Simulation summary

ωB97M-V/SMD//B3LYP-D4 predicts that the intermediate in the aqueous oxidation of the Si-Si bond of SiF2-Si on an edge of a ten-atom cage cut from silicon and capped with H, as on a (100) face (a cluster model of silicon) by H2O2 with NH3 (3 further explicit waters, etchant at 1 mol/L, its parts already together, multistep oxidation; at this point: adduct) has a Wiberg bond index of the Si–Si bond to the leaving group of 0.89, a central Si atomic charge (IAO) of 1.25 e, an IAO atomic charge on the departing Si atom of -0.04 e and a WBI of the newly formed Si–O bond of 0.51.
ωB97M-V/SMD//B3LYP-D4 predicts that the transition state in the aqueous oxidation of the Si-Si bond of Si(OH)3-SiH2BH3⁻ (a cluster model of boron-doped silicon) by H2O2 (3 further explicit waters, etchant at 1 mol/L, one-step oxidation; at this point: 2 Si-O bonds form, Si-Si breaks, O-O breaks and 3 H transfers) has a Wiberg bond index of the Si–Si bond to the leaving group of 0.73, a central Si atomic charge (IAO) of 1.54 e, an IAO atomic charge on the departing Si atom of 0.24 e and a Si-O WBO (bond being formed) of 0.52.